Calculated properties

## fcc Cu Σ17(410)[001] STGB with a solute Co atom, substitutional at a Cu site 2.2 Å from the GB plane, one solute per 0.79 nm²
r2SCAN meta-GGA results
remark: this method missed its lab check
segregation energy from substitutional solution in bulk copper (negative when the solute is bound): 0.01 eV